Formula, Space group, Method, Formation energy from the elements [eV/atom]
Sr₆CdZr(BO₃)₆, R3̄, r2SCAN, -2.99